Simulation summary

According to r2SCAN+D4, 1T-SiTe2 (P-3m1, no. 164) has a bulk modulus B_0 of 31 GPa. At the r2SCAN+rVV10 level, Cu2HgIn2S5 (Cm) shows a bulk modulus B_0 of 73 GPa.